Calculated properties

formula & system & theory & remark & result \\
\hline
gaseous FeC10H28N2Si2, the monomer of Fe2(hmds)2(NHtBu)2 & from the solid, SG P21/c, 2 formula units in the primitive cell, crystallographic disorder modelled as ordered & rev-vdW-DF2 & the crystal's bond lengths may be wrong, to judge by measurements & dipole moment 1.10 D \\
uncovered (110) face of molybdenum & surface Mo atom (bonded to H and 10 Mo; level with the adsorbate-free surface's top heavy atom; one of 2 alike) beside reacted SiH2(NEt2)2 (split into C8H21N2Si (on Mo) and H (on Mo)), 0.65 nm⁻² coverage & r²SCAN ΔSCF on r²SCAN+rVV10 geometries & its lab check passed, but had no case like this; other products may be lower & core-level Mo 3d5/2 binding energy (from the Fermi level, calibrated to one measured line) 227.67 eV; core-level Mo 3d5/2 binding-energy shift (relative to the substrate's own line) -0.23 eV; initial-state part of the Mo 3d5/2 shift (relative to the substrate's own line) -0.12 eV; final-state (screening) part of the Mo 3d5/2 shift (relative to the substrate's own line) -0.11 eV \\
Re at an Ta site in a-Ta39Al14N47 & mean across local environments, one per site & RPBE on r²SCAN geometries & not checked against measurements; a learned potential made the glass & substitution energy (against bulk Re and bulk Ta) 2.13 eV \\
cubic diamond (C) & Cl_C, spin magnetic moments of 2 and 1 μB in charge states -1 and -2, respectively & DFT (r2SCAN) & the carrier changes its orbital on the way; one charge would lose its carrier to a band; such barriers missed their lab check, and real ones can be far lower & classical capture barrier from the configuration-coordinate curves (electron capture at charge -1) 0.29 eV; Marcus capture barrier (electron capture at charge -1) 0.30 eV \\